Task: estimate the PBEsol result for the Pd_{Co} defect (next to 1 Fe, 4 Sb and 3 Sc) in Co2FeScSb2 in Pmn2_1, #31 (site fraction 1/8).
Answer: density of electronic states g(E) within roughly 0.4 eV on either side of the Fermi level 0.500 states/eV per atom, spin polarisation of the electronic states near the Fermi level 32.29 %, net spin magnetic moment per cell 13 Bohr magnetons and maximum local spin moment 2.804 Bohr magnetons